PBE run on ordered InTe₀.₂₅Se₀.₂₅S₀.₅, 2D sheet, uniaxial ΔL/L0 = -2% along the in-plane direction orthogonal to a shortest lattice vector finished: mean electron mass = 0.21 m_e
PBE run on Ge3Hf3N8 (P-6) finished: mean electron mass = 0.33 m_e